Simulation summary

When an oxygen divacancy (V_O–V_O) in baddeleyite-type HfO2 (charge -1, spin 1/2, on the O site with 4 Hf at a mean 2.20 Å and the O site with 4 Hf at a mean 2.20 Å, about Ci symmetry, nucleus: Hf with 7 O at 2.02 to 2.25 Å, 3.91 Å from the atom with the most spin, mean of 2 alike) is calculated with PBEsol on HSE06 geometries (remark: hardly checked against measurements for such a metal; the orbital term is left out, and may be large; the isotropic part lacks core polarization), the isotropic ¹⁷⁷Hf hyperfine coupling a is 4.57 MHz and the axial ¹⁷⁷Hf hyperfine coupling b (A∥ = a + 2b) is 0.17 MHz.
When an oxygen–zirconium divacancy (V_O–V_Zr) in ordered Hf0.5Zr0.5O2 (space group Pc) (polar orthorhombic phase, Hf and Zr in alternate (001) planes, charge -1, spin 1/2, on the O site with 1 Hf and 2 Zr at a mean 2.11 Å, about C1 symmetry, nucleus: Hf with 7 O at 2.04 to 2.26 Å, 2.09 Å from the atom with the most spin) is calculated with r2SCAN on HSE06 geometries (remark: this charge is never the stable one; the isotropic part lacks core polarization), the isotropic ¹⁷⁷Hf hyperfine coupling a is -21.8 MHz and the axial ¹⁷⁷Hf hyperfine coupling b (A∥ = a + 2b) is 0.52 MHz.
When N on O's site next to a vacancy of O in HfSiO4 (space group I41/amd) (charge +2, spin 1/2, about Cs symmetry, nucleus: Hf with 6 O at 2.04 to 2.32 Å and 1 N at 2.20 Å, 2.2 Å from the atom with the most spin) is calculated with PBEsol on HSE06 geometries (remark: the isotropic part lacks core polarization), the isotropic ¹⁷⁷Hf hyperfine coupling a is -21.4 MHz and the axial ¹⁷⁷Hf hyperfine coupling b (A∥ = a + 2b) is -1.07 MHz.